Compound & Symmetry & Case & Method & Remark & Highest optical phonon frequency at Γ [cm⁻¹] \\
\hline
LiBaN & P42/mmc & - & PET-MAD-S 1.6 (machine-learned potential) & without LO-TO splitting & 522 \\
Sr2CuPbTe4 & P2/m & - & r²SCAN & without LO-TO splitting & 160 \\
Zn3CdSSe2Te & P1 & -0.8% uniaxial strain along [001] & r²SCAN & without LO-TO splitting & 290 \\
InGaAl4P2As4 & Cm & +1% biaxial strain in the (100) plane & PBEsol & without LO-TO splitting & 419 \\